According to r2SCAN, Hf substituting for Zr (next to 4 S and 4 Se) in a sheet of ZrSeS2 (1 in 8) (remark: doubtful) has a conduction band minimum below the vacuum level of 4.72 eV.
When Ga2O3 (C2/m) is measured, the electron affinity is 4 eV. At the PBE level, the (0001) surface of α-Ga2O3 (space group R-3c) (11.2 Å film) shows a conduction band minimum below the vacuum level of 4.14 eV.
At the PBE level, the In2AsSb (11-20) surface (space group P3m1) (9.1 Å thick film) shows a conduction band minimum below the vacuum level of 4.02 eV.
At the PBEsol level, the PbGeCSi (11-20) surface (space group R3m) (3.8 Å thick film) shows a conduction band minimum below the vacuum level of 4.03 eV.